Formula; Case; Method; Remark; Result
N replacing O near the interface of an amorphous Al₂O₃ layer on amorphous InGa₃Zn₂O₈; interface 1, depth 5.2 Å into a-Al₂O₃, 4 aluminum neighbors; HSE06; one site in one model; "net spin moment (charge state +4) 1 μB; length of the N atom's shortest bond, to O (charge state +4) 1.133 Å; intrinsic atomic orbital (IAO) charge of the N atom (charge state +4) 0.18 e; largest Hirshfeld spin of one atom, on N (charge state +4) 0.49 μB"
Si dangling bond (backed by three C) with added Br near the interface of nitrided SiO2 on the polar faces of 4H-SiC; d = 0.7 Å into 4H-SiC, interface 1, 4H-SiC (0001) (Si face)/nitrided SiO₂; HSE06; "one site in one model; its depth differs with its charge"; "net spin moment (charge state 0) 0.00 μB; length of the Br atom's shortest bond, to Si (charge state 0) 2.201 Å; intrinsic atomic orbital (IAO) charge of the Br atom (charge state 0) -0.17 e"
O_i point defect near the interface of a-HfO₂ on a-In₂O₃; distance to interface 1 = 2.5 Å, in a-HfO₂, local coordination 2 Hf + 1 O at q = +2, 3 Hf at q = -2; HSE06; one site in one model; "net spin moment (charge state 0) 0.00 μB; length of the O atom's shortest bond, to O (charge state 0) 1.457 Å; intrinsic atomic orbital (IAO) charge of the O atom (charge state 0) -0.36 e"
V_O–H complex near the Si(001)/HfO₂ interface; depth 2.7 Å into a-HfO₂ above interface 1, the upper Si(001) face; HSE06; "one site in one model; the passivant doesn't stay bonded at the defect; its depth differs with its charge"; "net spin moment (charge state +3) 0.00 μB; length of the H atom's shortest bond, to O (charge state +3) 0.982 Å; intrinsic atomic orbital (IAO) charge of the H atom (charge state +3) 0.38 e"
O vacancy near the a-Al₂O₃/monolayer-WSe₂ interface; interface 1, depth 2.1 Å into a-Al₂O₃, 3 aluminum neighbors; HSE06+D3(BJ); one site in one model; "net spin moment (charge state +1) 1 μB; shortest distance across the vacancy, Al-Al (charge state +1) 3.05 Å; largest Hirshfeld spin of one atom, on Al (charge state +1) 0.49 μB"
N dangling bond (backed by two Si) with added F near the interface of Si₃N₄ on the polar faces of GaN; interface 2 between GaN (N face, (0001̄)) and amorphous Si₃N₄, 2.5 Å into the Si₃N₄; HSE06; "one site in one model; the passivant doesn't stay bonded at the defect; the defect moves or rebonds away from this site"; "net spin moment (charge state +2) 0.00 μB; length of the F atom's shortest bond, to Si (charge state +2) 1.594 Å; intrinsic atomic orbital (IAO) charge of the F atom (charge state +2) -0.53 e"
an In vacancy near the interface of Al2O3 on In-terminated InP(001); 6.5 Å into the InP from interface 1, the upper cation-terminated (001) face of InP against Al2O3, at a site bonded to 4 P; HSE06; "one site in one model; the defect moves or rebonds away from this site"; "net spin moment (charge state +1) 0.00 μB; shortest distance across the vacancy, P-P (charge state +1) 2.24 Å"
N on O's site near the interface of Al2O3 on GaN(0001); 4.6 Å into the amorphous Al2O3 from interface 2, the N face, (000-1), of GaN against Al2O3, at a site bonded to 3 Al; HSE06; one site in one model; "net spin moment (charge state +1) 2 μB; length of the N atom's shortest bond, to Al (charge state +1) 1.935 Å; intrinsic atomic orbital (IAO) charge of the N atom (charge state +1) -0.31 e; largest Hirshfeld spin of one atom, on N (charge state +1) 1.61 μB"
Ga vacancy with added 2 H near the interface of Al₂SiO₅ on GaN(0001); in the GaN, 3.5 Å away from interface 1 with Al₂SiO₅, gallium face (0001); HSE06; "one site in one model; a broken-symmetry spin state"; "net spin moment (charge state +1) 0.00 μB; largest Hirshfeld spin of one atom, on N (charge state +1) 0.74 μB"
O vacancy with Mg in place of Hf beside it near the interface of amorphous HfO2 on amorphous SiO2; 1.2 Å deep in a-HfO₂, measured from interface 1; HSE06; one site in one model; "net spin moment (charge state +1) 1 μB; largest Hirshfeld spin of one atom, on O (charge state +1) 0.81 μB"
interstitial F near the interface of Si4O5N2 on Si(001); 0.6 Å into the amorphous Si4O5N2 from interface 2, bonded to 1 Si at charge +1, bonded to 1 Si at charge -1; HSE06; "one site in one model; the defect moves or rebonds away from this site"; "net spin moment (charge state -1) 0.00 μB; length of the F atom's shortest bond, to Si (charge state -1) 1.662 Å; intrinsic atomic orbital (IAO) charge of the F atom (charge state -1) -0.57 e"
vacancy on the Ga site near the interface of HfO₂ and GaN (0001); 1.6 Å deep in GaN from interface 2, the N-polar (0001̄) face of GaN in contact with HfO₂, 4-fold N coordinated; HSE06; one site in one model; "net spin moment (charge state -2) 1 μB; shortest distance across the vacancy, N-N (charge state -2) 2.99 Å; largest Hirshfeld spin of one atom, on N (charge state -2) 0.67 μB"
O_i point defect near the interface of a-Al₂O₃ on a-InGaZn₄O₇; on the a-Al₂O₃ side, 0.1 Å from interface 1, bonds: 2 O at charge +2, 2 Al and 3 Zn at charge -2; HSE06; "one site in one model; the defect moves or rebonds away from this site"; "net spin moment (charge state -2) 0.00 μB; length of the O atom's shortest bond, to Al (charge state -2) 1.930 Å; intrinsic atomic orbital (IAO) charge of the O atom (charge state -2) -1.13 e"
an N vacancy with added 2 H near the interface of Si3N4 on Si(001); 0.3 Å into the amorphous Si3N4 from interface 1; HSE06; "one site in one model; the passivant doesn't stay bonded at the defect"; "net spin moment (charge state +2) 1 μB; largest Hirshfeld spin of one atom, on Si (charge state +2) 0.46 μB"
V_O near the interface of orthorhombic HfO₂ with its (100) face on amorphous Al₂O₃; interface 2, depth 1.9 Å into a-Al₂O₃, 3 aluminum neighbors; HSE06; one site in one model; "net spin moment (charge state +1) 1 μB; shortest distance across the vacancy, Al-Al (charge state +1) 2.92 Å; largest Hirshfeld spin of one atom, on Al (charge state +1) 0.38 μB"
a C dangling bond (backed by three Si) with added SH near the interface of Al2O3 on 4H-SiC(0001); 1.1 Å into the 4H-SiC from interface 2, the C face, (000-1), of 4H-SiC against Al2O3; HSE06; "one site in one model; the passivant also bonds to other atoms; its depth differs with its charge"; net spin moment (charge state 0) 0.00 μB